First-principles data

Q: What does GGA-PBEsol give for tetragonal ZrHf₃CN₂ (space group I4mm)?
A: The bulk modulus is 224 GPa.

Q: What does r²SCAN give for rhombohedral Al₄InN₂P₃ (space group R3m) (+1% biaxial strain parallel to (10-10))?
A: The lowest optical phonon at the zone centre (negative if imaginary) is 61.48 cm⁻¹.